DFT results

We ran hybrid DFT (HSE06) on Pb2Cd2SSe3 in Cm and found that its calculated band gap is 1.10 eV. We ran revPBE0 on Pb2ZnSnS4 in Pmm2 (remark: doubtful) and found that its calculated band gap is 0.90 eV. When MgY2Ni4Si3 in P-4m2 is calculated with rMGGAC, the calculated band gap is 0.00 eV. When W3S2Se2Te2 in P3m1 (P3m1 ordered phase, 4% dissimilar pairs) is calculated with B1WC, the calculated band gap is 0.92 eV. We ran TM on Sr2GeO4 (strontium orthogermanate) in Fddd (uniaxial strain ε = +1.6% along [100]) and found that its calculated band gap is 3.38 eV. We ran DFT (PBEsol) on Ni3AuInBi in P-6m2 (same cell size and shape as Ni3CuInBi) and found that its calculated band gap is 0.00 eV. We ran hybrid DFT (HSE06) on moganite (silicon(IV) oxide) (uniaxial strain ε = -1.5% along [100]) and found that its calculated band gap is 7.84 eV. In experiments on unstrained SiO2 (quartz, P3121), the band gap is 9.3 eV (single crystal, 298 K, indirect). When Mn2RhSe4 in C2/m (parallel spins) is calculated with hybrid DFT (HSE06), the calculated band gap is 0.00 eV. When HgSnSTe in R3m is calculated with TM, the calculated band gap is 0.00 eV. We ran optB88-vdW on Ce2N2Cl5 in Cmmm (external pressure of 2 GPa) and found that its calculated band gap is 0.00 eV. We ran DFT (r2SCAN) on Ni4BiSn2Sb in I4/mmm and found that its calculated band gap is 0.00 eV. We ran DD-RSH-CAM on YLuC3N6 in R3 (same cell size and shape as LuScC3N6) and found that its calculated band gap is 6.14 eV. When GeC (germanium carbide) in R3m (same cell size and shape as SiC) is calculated with WC, the calculated band gap is 1.88 eV. When MgSnS2 in P4/nmm is calculated with hybrid DFT (HSE06), the calculated band gap is 1.16 eV. We ran hybrid DFT (HSE06) on BaGdO6I in P312 and found that its calculated band gap is 3.83 eV. We ran hybrid DFT (HSE06) on cubic lead cobalt tungstate and found that its calculated band gap is 0.00 eV. When NaGaO2 (sodium metagallate) in R-3m (same cell size and shape as AgGaO2) is calculated with DD-r²SCANH, the calculated band gap is 3.67 eV. We ran DFT (PBEsol) on Fe3Co3Pd2 in P4mm (at 3 GPa) and found that its calculated band gap is 0.00 eV. When Sr3Al3Si2SbO14 in P321 is calculated with DFT-LDA, the calculated band gap is 4.08 eV. When InAl2GaP3As in Pm is calculated with hybrid DFT (HSE06), the calculated band gap is 2.13 eV. We ran DFT (r2SCAN) on CuCdGaS3 in Cm and found that its calculated band gap is 0.57 eV. We ran DFT (PBEsol) on ordered Ga0.5Al0.5N in Cm ((001) plane strained biaxially by -1.6%) and found that its calculated band gap is 3.00 eV. When Cd3STe2 in Imm2 (same cell size and shape as Hg3STe2) is calculated with DFT (PBEsol), the calculated band gap is 0.45 eV. When ordered Cd0.5Zn0.5O in P3m1 is calculated with DFT (r2SCAN), the calculated band gap is 0.28 eV. We ran PBEsol+SOC on Lu2Mo2C3 in C2/m ((001) plane strained biaxially by -0.75%) and found that its calculated band gap is 0.00 eV. When C5H10N2O7P2 in P-1 (external pressure of 4 GPa) is calculated with rVV10, the calculated band gap is 4.56 eV. We ran HSE06+D3 on Sc2H2IBr3 in P3m1 and found that its calculated band gap is 3.08 eV. When Ti2PtAl3 in P63/mmc ((0001) plane strained biaxially by +3%) is calculated with DFT (r2SCAN), the calculated band gap is 0.00 eV. When Sr2CaMgCl8 in Cmmm ((100) plane strained biaxially by +1%) is calculated with hybrid DFT (HSE06), the calculated band gap is 6.17 eV. When TiZn2Al5 in C2/m ((010) plane strained biaxially by -2%) is calculated with HSEsol, the calculated band gap is 0.00 eV. We ran hybrid DFT (HSE06) on HfSiO4 (hafnium(IV) silicate) in F-43m and found that its calculated band gap is 6.28 eV. As measured, HfSiO4 (amorphous) has a band gap of 6.0 eV. We ran hybrid DFT (HSE06) on Sn2Ge5Se7 in R-3m ((0001) plane strained biaxially by -3%) and found that its calculated band gap is 0.00 eV.